{"compound": "Zn3Se2Te", "space_group": "P3m1", "system": "neutral O interstitial, 48-atom cell, from the pure elements", "method": "r²SCAN", "formation energy [eV]": -0.32}
{"compound": "Al3Pt2Rh", "space_group": "P4/mmm", "method": "PBEsol", "density of states within about 0.2 eV of the Fermi level [states/eV per atom]": 0.384, "shear modulus (Hill average) [GPa]": 45.37, "Young's modulus (Hill average) [GPa]": 126.8, "elastic constant C11 [GPa]": 238.3, "elastic constant C12 [GPa]": 178.4, "elastic constant C13 [GPa]": 198.6}
{"compound": "C2GeSnTi4", "space_group": "P-6m2", "method": "PET-OMat-S (machine-learned potential)", "remark": "without LO-TO splitting", "highest zone-center phonon [cm-1]": 615}
{"compound": "STa4Te7", "space_group": "Pm", "method": "r²SCAN+D3(BJ)", "remark": "doubtful: the cells may differ in a second way, such as a distortion that only some of them made, so their differences needn't come from the stated change", "density of states within about 0.4 eV of the Fermi level [states/eV per atom]": 0.498}
{"compound": "rocksalt scandium monosulphide", "space_group": "Fm-3m", "system": "substitutional hafnium on the scandium site, substitution level 1/16", "method": "PBEsol", "density of states within about 0.4 eV of the Fermi level [states/eV per atom]": 0.533}
{"compound": "Ba2O8Sn3", "space_group": "C2/m", "method": "optPBE-vdW", "electron effective mass [m_e]": 0.37}
{"compound": "CsZnAs", "space_group": "P-6m2", "system": "(11-20) surface, 10.6 Å film", "method": "PBEsol+D3", "electron affinity [eV]": 2.31}
{"compound": "Mg2La3Pt2AuIn", "space_group": "Amm2", "system": "(010) surface, 13.2 Å film", "method": "AM05", "work function [eV]": 1.88}
{"compound": "La3Ga", "space_group": "P63/mmc", "system": "Al substituting for Ga, 1 in 6", "method": "WC", "density of states within about 0.4 eV of the Fermi level [states/eV per atom]": 1.110}
{"compound": "BiScSe", "space_group": "P4/nmm", "system": "(110) surface, 8.1 Å thin film", "method": "PBEsol", "surface energy [J/m2]": 0.51}
{"compound": "Hf3N4Sr", "space_group": "P63/mmc", "system": "neutral native strontium interstitial, 48-atom simulation cell", "method": "r²SCAN", "largest shift of a host atom [Å]": 0.623}
{"compound": "AlCe", "system": "(110)-oriented slab, t ≈ 9 Å, outermost Ce atoms replaced with La", "method": "PBEsol+SOC", "magnetic moment [μB/atom]": 0.24}
{"compound": "NaS2Tb", "space_group": "R-3m", "system": "(11-20) surface, 4.0 Å thin film", "method": "r²SCAN", "magnetic moment [μB/atom]": 1.50}
{"compound": "Hg6MgTe7", "space_group": "Cm", "system": "substitutional arsenic on the tellurium site (site 7 of 7), substitution level 1/21", "method": "r²SCAN", "lattice constant a [Å]": 8.002, "lattice constant b [Å]": 4.619, "lattice constant c [Å]": 26.50, "mean distance from the doped site to its 4 nearest neighbours [Å]": 2.582, "change in volume per atom [%]": -1.310}
{"compound": "alpha″-Fe8N", "experiment": "saturation moment per atom = 2.09 μB (α'')", "method": "HSE06", "magnetic moment [μB/atom]": 2.42}
{"compound": "MoTa3", "space_group": "I4/mmm", "system": "neutral vacant tantalum site (site 3 of 3), 32-atom simulation cell, Mo-rich chemical potentials", "method": "HSE06", "remark": "doubtful: it includes the strain energy of another functional's geometry", "formation energy [eV]": 2.87}
{"compound": "ScRh4Ga3", "space_group": "R-3m", "system": "neutral Ga vacancy (14-fold site), 32-atom cell", "method": "r²SCAN", "mean outward shift of the defect site's first shell of neighbours [Å]": -0.011, "largest shift of a host atom [Å]": 0.086}
{"compound": "quadruple perovskite Cu3O12V4Y", "system": "neutral vacant copper site, 40-atom supercell, elemental reference states", "method": "BEEF-vdW", "remark": "doubtful: it includes the strain energy of another functional's geometry", "formation energy [eV]": -0.20}
{"compound": "Mn8N", "system": "(111)-oriented slab, thickness t ≈ 8 Å", "method": "PBEsol", "remark": "doubtful", "magnetic moment [μB/atom]": 0.40}
{"compound": "LiNbO3-type MgTiO3", "space_group": "R3c", "system": "Fe substituting for Mg, 1 in 8", "method": "r²SCAN", "net spin moment of the cell [μB]": 4, "largest spin moment on one atom [μB]": 3.613}
{"compound": "N3Nb2Zr", "space_group": "R32", "method": "HSE06", "density of states within about 0.4 eV of the Fermi level [states/eV per atom]": 0.261}
{"compound": "kesterite Cu2ZnSnSe4", "space_group": "I-4", "system": "P substituting for Sn, 1 in 4", "method": "r²SCAN", "lattice constant a [Å]": 5.685, "lattice constant c [Å]": 11.27, "mean distance from the doped site to its 4 nearest neighbours [Å]": 2.437, "change in volume per atom [%]": -1.526}
{"compound": "MgNi3", "space_group": "P63/mmc", "method": "PBEsol", "volume [Å³/atom]": 11.7}
{"compound": "Ca2GaNi3Si4", "space_group": "C222", "system": "substitutional cobalt on the nickel site (4-fold site), substitution level 1/9", "method": "r²SCAN", "density of states within about 0.4 eV of the Fermi level [states/eV per atom]": 0.418}